Computed values

PBEsol gives monoclinic Ir₂Ag₅ in C2/m, monoclinic a density of states within about 0.2 eV of the Fermi energy of 0.837 states/eV per atom. MGGAC gives trigonal V₂CN in P3m1, trigonal (in the Ta₂CN lattice) a density of states within about 0.2 eV of the Fermi energy of 0.623 states/eV per atom, an average Fermi velocity of 1.322 10⁵ m/s, a spin polarisation near the Fermi level of 99.99 % and a maximum atom-resolved spin moment of 1.976 μB. rev-vdW-DF2 predicts that trigonal Ta₅W in P-3m1, trigonal has a density of states within about 0.2 eV of the Fermi energy of 1.147 states/eV per atom. HSE12s predicts that tetragonal Ta₃In in P4/mmm, tetragonal has a density of states within about 0.2 eV of the Fermi energy of 0.433 states/eV per atom, an average Fermi velocity of 4.614 10⁵ m/s, an arithmetic mean of the Voigt and Reuss shear moduli of 86.45 GPa, a Young's modulus (Voigt–Reuss–Hill average) of 222.3 GPa, an elastic stiffness coefficient c11 of 262.0 GPa and an elastic stiffness coefficient c12 of 152.5 GPa. HSE03+SOC predicts that tetragonal Ru₂Ni in I4/mmm, tetragonal has a density of states within about 0.2 eV of the Fermi energy of 0.956 states/eV per atom and an average Fermi velocity of 4.415 10⁵ m/s. LAK predicts that BaLaCuO4 in I4mm (+1% biaxial strain in the (001) plane) has a density of states within about 0.2 eV of the Fermi energy of 0.247 states/eV per atom. optB88-vdW predicts that hexagonal dimolybdenum nitride in P6₃/mmc, hexagonal has a density of states within about 0.2 eV of the Fermi energy of 0.867 states/eV per atom. LAK gives hexagonal VAuGa in P-62m, hexagonal (remark: not the ground state) a density of states within about 0.2 eV of the Fermi energy of 0.554 states/eV per atom, a spin polarisation near the Fermi level of 69.09 % and a maximum atom-resolved spin moment of 2.243 μB. PBEsol gives orthorhombic BaAl in Cmcm, orthorhombic a density of states within about 0.2 eV of the Fermi energy of 1.253 states/eV per atom and an average Fermi velocity of 2.622 10⁵ m/s. TASK gives orthorhombic indium(I) iodide in Cmme, orthorhombic a density of states within about 0.2 eV of the Fermi energy of 0.492 states/eV per atom and an average Fermi velocity of 3.984 10⁵ m/s. TM predicts that tetragonal ScAuAg₂ in P4mm, tetragonal has a density of states within about 0.2 eV of the Fermi energy of 0.426 states/eV per atom and an average Fermi velocity of 5.890 10⁵ m/s. r2SCAN predicts that V2CoC in R3m has a density of states within about 0.2 eV of the Fermi energy of 0.743 states/eV per atom, an average Fermi velocity of 1.950 10⁵ m/s, a spin polarisation near the Fermi level of -16.69 % and a maximum atom-resolved spin moment of 1.558 μB. vdW-DF-cx gives IrPt2Al2 in P-3m1 (at 20 GPa) a density of states within about 0.2 eV of the Fermi energy of 0.220 states/eV per atom. r2SCAN+rVV10 gives tetragonal MgScTi in P4/nmm, tetragonal a density of states within about 0.2 eV of the Fermi energy of 1.118 states/eV per atom. r2SCAN gives BaLaCu4 in P6/mmm (on the lattice of BaLaZn4) a density of states within about 0.2 eV of the Fermi energy of 0.547 states/eV per atom, a polarization-averaged intraband plasma energy of 3.737 eV, a basal-plane Drude plasma energy ħω_p of 4.401 eV, a Drude ħω_p (c-axis component) of 1.780 eV, a direction-averaged ρλ of 18.61 10⁻¹⁶ Ω m² and a (ρλ)_ab of 13.96 10⁻¹⁶ Ω m². MS-B86bl predicts that orthorhombic Ba₂Zn in Amm2, orthorhombic has a density of states within about 0.2 eV of the Fermi energy of 0.981 states/eV per atom and an average Fermi velocity of 2.919 10⁵ m/s. HSEsol gives orthorhombic AgZrZn₂ in Amm2, orthorhombic a density of states within about 0.2 eV of the Fermi energy of 0.388 states/eV per atom and an average Fermi velocity of 6.257 10⁵ m/s. optB88-vdW gives tetragonal HfZr₂Cu in P4/mmm, tetragonal ((001) biaxial strain, ε = -0.8%) a density of states within about 0.2 eV of the Fermi energy of 0.759 states/eV per atom, an average Fermi velocity of 2.929 10⁵ m/s, an energy relative to the unstrained structure of 0.917 meV/atom and a half-trace of the in-plane stress tensor (compression negative) of -1.040 GPa. LDA predicts that trigonal ordered Zr₀.₅Ti₀.₅As in P-3m1, trigonal has a density of states within about 0.2 eV of the Fermi energy of 0.745 states/eV per atom. LDA predicts that TiTa4 in R-3m (-3.6% biaxial strain in the (0001) plane, other dimensions held) has a density of states within about 0.2 eV of the Fermi energy of 1.476 states/eV per atom, an energy relative to the unstrained structure of 65.33 meV/atom and a half-trace of the in-plane stress tensor (compression negative) of -18.09 GPa. LDA predicts that orthorhombic TaRuAgNi in Pmmm, orthorhombic has a density of states within about 0.2 eV of the Fermi energy of 0.226 states/eV per atom and an average Fermi velocity of 3.705 10⁵ m/s. PBEsol gives Ni2AuGa in P4/mmm (+1.2% biaxial strain in the (001) plane) a density of states within about 0.2 eV of the Fermi energy of 0.431 states/eV per atom, an average Fermi velocity of 2.341 10⁵ m/s, an energy relative to the unstrained structure of 1.940 meV/atom and a half-trace of the in-plane stress tensor (compression negative) of 2.073 GPa. HISS predicts that tetragonal Ru₂CuAl in P4mm, tetragonal has a density of states within about 0.2 eV of the Fermi energy of 0.258 states/eV per atom and an average Fermi velocity of 3.286 10⁵ m/s. HSE06 predicts that hexagonal YRh₂Ga₃ in P6/mmm, hexagonal has a density of states within about 0.2 eV of the Fermi energy of 0.430 states/eV per atom.